Calculated properties

compound & symmetry & system & theory & remark & result \\
\hline
F2O4Pb2S & C2/c & - & r2SCAN & - & computed widest gap near the Fermi level 4.244 eV; computed gap between filled and empty levels 4.244 eV \\
Mo4S8Se2Ti & Cm & 2D sheet, 2 layers & r2SCAN+D3(BJ) & - & density of states within about 0.2 eV of the Fermi level 0.294 states/eV per atom \\
MoS2Se2W & P2/m & 2D sheet, 2 layers & HISS+SOC & - & ionization energy 5.28 eV \\
CoNb3 & Pm-3n & neutral Co-on-Nb antisite defect, 32-atom cell & r2SCAN+SOC & - & density of states within about 0.4 eV of the Fermi level 0.987 states/eV per atom \\
Cd4SSe2Te & I-42m & - & PBEsol & without LO-TO splitting & top optical phonon 265 cm-1 \\
Mo2S2SeTe & C2/m & sheet, 3 layers & r2SCAN+D3(BJ) & - & mean electron mass 0.61 m_e \\
Al5Ni4Ta & P4/mmm & (110) surface plane, 4.0 Å film & r2SCAN & - & mean distance to the nearest neighbour 2.461 Å; distance between the film's outermost nuclei 2.184 Å; shortest distance between two atoms 2.418 Å \\
Cd2OS & I-42d & (110) surface plane, 7.7 Å film & HSE06 & - & surface energy 0.53 J/m2 \\
BaMg6Zn4 & P-6m2 & neutral interstitial Ba, 33-atom cell & r2SCAN+D3(BJ) & - & density of states within about 0.4 eV of the Fermi level 0.374 states/eV per atom \\
AgBa2Si & R3m & (11-20) surface plane, 6.8 Å film & r2SCAN & - & surface energy 0.55 J/m2 \\
At6Cs2Po & Fm-3m & (111) surface plane, 20.7 Å film & TASK & - & electron affinity 3.74 eV \\
F6MoSr & I4/m & (110) surface plane, 4.3 Å film & AM05 & - & net moment 0.25 μB/atom \\
B2 CuPd & Pm-3m & Si substitutional on Cu, 1 in 16 & PBEsol & - & density of states within about 0.4 eV of the Fermi level 0.642 states/eV per atom \\
NaGaTe2 & I-42d & - & r2SCANh & - & computed widest gap near the Fermi level 2.469 eV; computed gap between filled and empty levels 2.469 eV \\
gadolinium chromate(V) & - & (110) slab, about 10 Å thick, with Se for the outermost O & HSE06 & doubtful & work function 5.81 eV \\
Ag4Al3InSe8 & C2 & - & PBEsol & - & hole mass (harmonic mean over directions) 0.272 m_e; energy of mixing from AgInSe2 and AgAlSe2 in the I-42d structure 3.882 meV/atom \\
zirconium & Fm-3m & neutral interstitial Zr, 27-atom cell, from the pure elements & PET-OMAD-S (machine-learned potential) & - & defect formation energy 3.52 eV \\
Br4Cl3I & Imm2 & - & rev-vdW-DF2 & - & shear modulus (Hill average) 6.33 GPa; Young's modulus (Hill average) 16.20 GPa; highest zone-centre vibration of the computed cell 261.4 cm⁻¹; energy of mixing from BrCl and BrI in the Cmcm structure -14.93 meV/atom; Poisson's ratio (Hill average) 0.279 \\
Nb2CoSi2 & C2/m & Al substituting for Co, 1 in 6 & PBEsol & - & substitution energy 1.44 eV \\
Ge2Pd3Pt & C2/c & Si substitutional on Ge, 1 in 8 & PBEsol & - & lattice constant a 7.581 Å; lattice constant b 12.72 Å; lattice constant c 5.370 Å; mean distance from the doped site to its 9 nearest neighbours 2.545 Å; change in volume per atom -0.615 % \\
Ga2GdPd2Si & Cmmm & - & r2SCAN & - & net moment 1.18 μB/atom \\
FrK2As & Fm-3m & (110) surface, 11.7 Å film & mBEEF & - & ionization energy 2.39 eV \\
GaAl2PSb2 & Cm & - & PET-OMAD-S+D3(BJ) (machine-learned potential) & without LO-TO splitting & top optical phonon 419 cm-1 \\
Co4Pt6Ni2CuAu3 & P1 & - & PBEsol & - & mean distance from Au to its 12 nearest neighbours 2.766 Å \\